Simulation summary

Q: What does r2SCAN give for LiVS2 (#160)?
A: The density is 3.38 g/cm³, the energy above competing phases is 45 meV/atom and the cohesive energy is 4.36 eV/atom.

Task: estimate the a model fitted to full electron-phonon transport (PBEsol, on bands fitted to HSE06's) result for 1T-SnS2 (carriers: electrons) (remark: not converged).
Answer: best power factor with electrons, as a mean over directions, by a model fitted to full matrix elements 15 μW/(cm K²)